The complex formed by a Si dopant on a Ga site and a Cu dopant on a Ga site in ZB gallium arsenide (charge -1, Cs symmetry, local vibrational mode: the highest of 3) was studied in HSE06 at r2SCAN's lattice, where its vibrational wavenumber in the harmonic approximation using a cell with 64 sites and a single k point equals 393 cm-1.